Computed values

hexagonal MoSeTe (space group P-6m2) by PBE → calculated E<sub>gap</sub> 0.54 eV